Calculated properties

r²SCAN+D3(BJ) predicts that InGaPAs in Pmc21, orthorhombic (remark: doubtful: it includes the strain energy of another functional's geometry) has an enthalpy of formation of -0.4 eV atom⁻¹. PBEsol predicts that N substituting for O in Li2MnO2 in P-3m1 (8.33% N) (remark: doubtful: differences from other cells or methods may come from unequal k-meshes, smearings or other settings) has a largest local magnetic moment (spin contribution) of 3.971 Bohr magnetons. PBEsol gives a neutral Ga antisite on the Lu site in LuGa3 in Pm-3m, cubic (32-atom cell, Ga-rich growth conditions) a defect formation energy of 0.7 eV. PET-OMAD-S (machine-learned potential) predicts that In3PSb2 in P3m1, trigonal has an incompressibility of 46 GPa.